Computed values

harmonic transition-state theory on RPBE//rev-vdW-DF2 run on the reaction CN* → C* + N* on Ir(111) precovered with 7.8 CH per nm², 1.03 nm² cell (remark: the barrier may be too high, as the path starts above the reactants' lowest state) finished: log10 of the forward rate constant in s⁻¹ at 200 °C = -23.6, log10 of the forward rate constant in s⁻¹ at 300 °C = -17.4, log10 of the forward rate constant in s⁻¹ at 400 °C = -13.0, log₁₀(k_−1/s⁻¹), reverse step, per site with θ = 1 for each reacting adsorbate, T = 300 °C = -3.4
ωB97M-V//ωB97X-D3(BJ) run on gaseous SnFCl2, name: dichlorofluorotin finished: energy of the optimised cation relative to the vertically ionised molecule = -1.01 eV, energy change of the anion on relaxation from the neutral geometry = -0.74 eV
r2SCAN run on Sn-doped orthorhombic Pbcn HfO₂ with 18.8% of cation sites doped, stress-free, one quasi-random Hf26Sn6O64 cell (remark: not checked against measurements) finished: E − E_Pca2_1 = -45.0 meV per formula unit
r2SCAN-D4//ωB97X-D3(BJ) run on the gas-phase dissociative ionization e⁻ + AlF2Br → AlFBr⁺ + F + 2 e⁻ (remark: not checked against measurements) finished: thermodynamic energy threshold E_thr at 0 K = 14.61 eV